With RPBE, we obtain for the (010) surface of TiTaSi4 in P21/m (7.1 Å film) (remark: doubtful: it includes the strain energy of another functional's geometry) a specific surface energy of 1.27 J/m2.
Calculations on a Cu dopant on an Ir site (CuIr) (site 5 of 6) in Ir-Ni compound Ir11Ni in #187 (9.09% Cu doping) with PBEsol yield a mean density of states in a window of roughly ±0.4 eV centred on EF of 1.259 states/eV per atom.
Calculations on a (101) slab of cooperite (PtS) (18.1-Å-thick slab) with rev-vdW-DF2 (remark: doubtful: it includes the strain energy of another functional's geometry) yield a specific surface energy of 1.02 J/m2.
Calculations on the (110) surface of In3PAs2 in C2221 (5.7 Å film) with SevenNet-0 (machine-learned potential) yield a specific surface energy of 0.53 J/m2.
Calculations on a (10-11) slab of InGaO3 (indium gallium oxide) in #148 (8.6-Å-thick slab) with HSE06@PBE yield a calculated bandgap energy of 2.78 eV. Experiment gives bulk InGaO3 (β-Ga2O3 type, C2/m) a band gap of 3.3 eV (approximate).
With PBEsol, we obtain for the Au-Ag compound Au3Ag5 in #187 a mean density of states in a window of roughly ±0.4 eV centred on EF of 0.297 states/eV per atom.
Calculations on a neutral In antisite on the Sc site (InSc) (site 2 of 2) in ordered Sc0.75In0.25N in #139 (32-atom simulation cell, with respect to the elemental phases) with LDA (remark: doubtful: it includes the strain energy of another functional's geometry) yield a formation energy E_f of 4.95 eV.
Calculations on a sheet of NbSSe in P-3m1 (2 layers) with PBEsol yield a mean density of states in a window of roughly ±0.2 eV centred on EF of 0.854 states/eV per atom.
With PBE, we obtain for a (110) slab of Ti-W-Ni compound TiWNi2 in #123 (7.5-Å-thick slab) (remark: doubtful: it includes the strain energy of another functional's geometry) a specific surface energy of 2.52 J/m2.
With PBEsol, we obtain for neutral interstitial Si (Si_i) in TaSiC2 in #186 (32-atom supercell) a largest host-atom relaxation distance of 0.235 angstrom.
With r²SCAN, we obtain for CoNiIrSi6 (cobalt nickel iridium silicide) in #44 a volumetric mass density of 6.541 g/cm³, an average nearest-neighbor distance of 2.319 angstrom, a unit cell dimension a of 3.824 angstrom, a unit cell dimension b of 5.525 angstrom, a c of 11.50 angstrom and an average bond length from Ni to its 8 closest atoms of 2.340 angstrom.
Calculations on the Ta-W compound Ta3W4 in #146 with r²SCAN yield a unit cell dimension a of 11.99 angstrom and a c of 2.805 angstrom.
With PBE, we obtain for a (11-20) slab of Nb-Cu compound NbCu in #194 (4.0-Å-thick slab) a mean density of states in a window of roughly ±0.2 eV centred on EF of 1.029 states/eV per atom.
Calculations on the β-Ge3N4(0001) surface (7.8-Å-thick slab) with SCAN yield an electron affinity (EA) of 5.29 eV.
With PBE+D3(BJ), we obtain for a sheet of SbVSe4 in P2/m (2 layers) a workfunction of 5.30 eV.
With r²SCAN, we obtain for a two-dimensional structure of H2CdO2 an electron affinity (EA) of 1.64 eV.
Calculations on the B2 AlRu(110) surface in #221 (4.2-Å-thick slab) with MACE-MPA-0 (machine-learned potential) yield a specific surface energy of 2.31 J/m2.
With PBEsol, we obtain for the Al2BAs3(11-20) surface in #156 (3.8-Å-thick slab) an average nearest-neighbor distance of 2.194 angstrom, a film thickness (nucleus to nucleus) of 2.639 angstrom and a separation of the closest pair of atoms of 1.973 angstrom.
With PBE, we obtain for a Se dopant on a N site (SeN) in a sheet of BN (sublattice concentration 1/16) (remark: doubtful) a valence band maximum below the vacuum level of 3.11 eV.
With r²SCAN, we obtain for ThNi2 in Fd-3m a mean density of states in a window of roughly ±0.4 eV centred on EF of 0.975 states/eV per atom.
With r²SCAN, we obtain for a neutral H interstitial defect (H_i) in In2GaTe3 (indium gallium telluride) in #164 (24-atom supercell) a largest host-atom relaxation distance of 0.755 angstrom.
Calculations on ordered In0.5Ga0.5N in #156 with PBE yield a calculated energy gap between occupied and unoccupied states of 0.182 eV.
Calculations on the (0001) surface of TiW2 in P-3m1 (8.2 Å film) with PBEsol yield a workfunction of 4.12 eV.
Calculations on Zr3TaC4 (zirconium tantalum carbide) in #221 with revTPSS (remark: doubtful: it includes the strain energy of another functional's geometry) yield a mixing enthalpy with respect to Fm-3m TaC and Fm-3m ZrC of -10.69 meV/atom.
Calculations on a neutral C interstitial defect (C_i) in Pd-Au compound PdAu in #166 (+0.75% equibiaxial strain in (0001) ∥ cubic {111}, supercell size: 32 atoms) with PBEsol yield a largest host-atom relaxation distance of 0.075 angstrom.
With PBE, we obtain for neutral interstitial N (N_i) in ZrSi5N8 in #82 (28-atom supercell) a largest host-atom relaxation distance of 0.862 angstrom.
With PBEsol, we obtain for ordered Hf0.25Zr0.5Ti0.25O2 in #21 a calculated bandgap energy of 2.95 eV.
Calculations on the (10-10) surface of CoPd in R-3m (4.6 Å film) with PBE yield a net magnetization of 1.14 Bohr magnetons per atom.
Calculations on Ta3Se2S2 in #8 with MACE-MPA-0 (machine-learned potential) yield a B0 of 110 GPa.
Calculations on the ordered Ga0.5Al0.5As(010) surface in #8 (8.0-Å-thick slab) with r²SCAN yield a valence band maximum below the vacuum level of 5.63 eV.
With MACE-MPA-0 (machine-learned potential), we obtain for ordered SrTe0.5S0.5 in #123 an average volume per atom of 33.2 Å³/atom.
Calculations on a two-dimensional structure of AgBiPCl (+1% in-plane biaxial strain) with HSE06 (remark: doubtful) yield an electron affinity (EA) of 3.65 eV.